We ran HSE06 with spin–orbit coupling on P_Ge at the a-Ti0.33(Si,Ge)0.67/Si0.5Ge0.5 contact (plane 2, site 4, 2 Ge + 2 Si neighbours, sample 3) and found that its segregation energy with respect to a bulk site is -0.56 eV and its electron SBH shift is -0.588 eV.